{"formula": "m-hafnium oxide", "case": "carbon-tin pair (C_{O}–Sn_{Hf}), 3-fold Hf-coordinated O site, mean distance 2.08 Å, total magnetic moment 0 μB for q = +2 and 1 μB for q = +1, metastable configuration for q = +2", "xc": "DD-r²SCAN", "remark": "a lower electronic state was found; one charge is never the lowest (negative U); the host also self-traps holes; such values missed their lab check", "emission width at 0 K (hole capture at charge +1) [eV]": 0.54}
{"formula": "the aqueous cleavage of the Sn-O bond of SnF3-OSn(OH)3 (a cluster model of SnO2) by HF2⁻", "case": "3 further explicit waters, etchant at 1 mol/L, a path on which the metal first binds the new group", "xc": "ωB97M-V/SMD//B3LYP-D4", "remark": "this method missed its lab check; the change with temperature is unreliable; the metal has fewer neighbors than in many solids, so may react far more easily than its film; the metal may hold too few waters; ωB97M-V's barriers on metals are below measured ones; forms with a further bridge, which can be much lower, were left out", "Gibbs energy barrier at 80 °C (largest rise from the reactants or any minimum reached first) [kJ/mol]": 82.0, "log10 of the Eyring rate per bond in s⁻¹ (80 °C, 1 mol/L of etchant)": 0.7}